{"formula": "Li4SrIn8", "sg": "I4/mmm", "xc": "DFT-r2SCAN", "colour parameter L*": 87, "colour parameter a*": 1, "CIELAB b*": -1, "C*ab": 2}
{"formula": "Ta4C3", "sg": "C2/m", "xc": "DFT-r2SCAN", "colour parameter L*": 78, "colour parameter a*": 0.00, "CIELAB b*": 5, "C*ab": 5}
{"formula": "Zr3NiP2", "sg": "Pnma", "xc": "DFT-r2SCAN", "colour parameter L*": 75, "colour parameter a*": 0.00, "CIELAB b*": 3, "C*ab": 3}
{"formula": "Sr2ScNi3As4", "sg": "P-4m2, tetragonal", "xc": "DFT-r2SCAN", "colour parameter L*": 66, "colour parameter a*": 3, "CIELAB b*": 0.00, "C*ab": 3}
{"formula": "PtInGa4", "sg": "P21/m, monoclinic", "xc": "DFT-r2SCAN", "colour parameter L*": 89, "colour parameter a*": 0.00, "CIELAB b*": 1, "C*ab": 1}
{"formula": "Sc2NiPt", "sg": "P4/mmm, tetragonal", "xc": "DFT-r2SCAN", "colour parameter L*": 69, "colour parameter a*": 3, "CIELAB b*": 13, "C*ab": 13}
{"formula": "Pt6Cu2Al", "sg": "P42/mnm, tetragonal", "xc": "DFT-r2SCAN", "colour parameter L*": 85, "colour parameter a*": 0.00, "CIELAB b*": 5, "C*ab": 5}
{"formula": "Ba2YSe3", "sg": "P-3m1, trigonal", "xc": "r²SCAN+rVV10", "colour parameter L*": 34, "colour parameter a*": -2, "CIELAB b*": -18, "C*ab": 18}
{"formula": "discandium carbide (Sc2C)", "sg": "Cmcm, orthorhombic", "xc": "DFT-r2SCAN", "colour parameter L*": 70, "colour parameter a*": 0.00, "CIELAB b*": 8, "C*ab": 8}
{"formula": "Y2Cu2Bi", "sg": "P4/mbm, tetragonal", "xc": "DFT-r2SCAN", "colour parameter L*": 77, "colour parameter a*": 2, "CIELAB b*": 1, "C*ab": 2}
{"formula": "Ca2PtGe2Si", "sg": "Fmmm, orthorhombic", "xc": "DFT-r2SCAN", "colour parameter L*": 71, "colour parameter a*": -6, "CIELAB b*": -1, "C*ab": 6}
{"formula": "Ti2MnNiPt2Al2", "sg": "P-4m2", "xc": "DFT-r2SCAN", "colour parameter L*": 77, "colour parameter a*": 0.00, "CIELAB b*": -2, "C*ab": 2}
{"formula": "MnFe3", "sg": "Fm-3m, cubic", "xc": "DFT-r2SCAN", "colour parameter L*": 74, "colour parameter a*": -3, "CIELAB b*": 3, "C*ab": 4}
{"formula": "SrAgIn5", "sg": "P4/mmm, tetragonal", "xc": "DFT-r2SCAN", "colour parameter L*": 90, "colour parameter a*": 0.00, "CIELAB b*": 3, "C*ab": 3}
{"formula": "PdAu2Zn3", "sg": "P4/mmm, tetragonal", "xc": "DFT-r2SCAN", "colour parameter L*": 89, "colour parameter a*": 7, "CIELAB b*": 24, "C*ab": 25}
{"formula": "Mg3NbRh4", "sg": "I4/mmm, tetragonal", "xc": "DFT-r2SCAN", "colour parameter L*": 78, "colour parameter a*": 0.00, "CIELAB b*": 1, "C*ab": 1}